DFT results

compound & case & method & d$_{min}$(Co–Sb), q = 0 [angstrom] & distance of the Co atom from the lattice site, charge 0 [angstrom] & d$_{min}$(Co–Sb), q = -1 [angstrom] & distance of the Co atom from the lattice site, charge -1 [angstrom] \\
\hline
zinc-blende aluminum antimonide & Co at the Al position (Co$_\text{Al}$) & DD-RSH-CAM & 2.66 & 0.03 & 2.67 & 0.03 \\